R-3m Ti5Al2C3(0001) on P63/mcm Zr5Al3C(0001) | r²SCAN+rVV10 | ideal work of separation (W_sep): 3.69 J m-2 | closest atomic contact across the interface: 2.77 angstrom | work function of Ti5Al2C3 minus that of Zr5Al3C: 0.466 eV
monoclinic TiS3(10-1) on top of cubic Ge(111), coincidence cell 4 | r²SCAN+rVV10 | ideal work of separation (W_sep): 0.985 J m-2 | closest atomic contact across the interface: 2.24 angstrom | interface dipole barrier: 0.607 eV